Fe at the Σ3 (112)[1-10] symmetric tilt grain boundary in fcc Cu, most stable site, one solute atom per 0.63 nm² by r2SCAN -> shortest Fe-Cu distance from the solute 2.48 Å, q_Bader of the Fe solute 0.45 e, Hirshfeld magnetic moment of the Fe solute 2.98 μ_B, Voronoi polyhedral volume of the Fe solute atom 12.2 Å³